DFT results

rev-vdW-DF2//r2SCAN+rVV10 gives the reaction CH3* → CH3(g) (desorption of a radical) at a surface Si atom at a step's edge on otherwise H-covered 4H-SiC(000-1) with bilayer steps (a neighbouring Si bears H, 2.62 nm² cell) (remark: not checked against measurements) a desorption energy of 3.65 eV.
HSE06-D3(BJ)//r2SCAN+rVV10 predicts that the reaction CH3* → CH3(g) (desorption of a radical) at a surface Ga atom on otherwise clean GaAs(001)-c(4×4)α (a neighbouring As bears nothing, the dimer is the middle one of its block, 1.28 nm² cell) (remark: not checked against measurements; its electronic state is in doubt) has a desorption energy of 1.78 eV.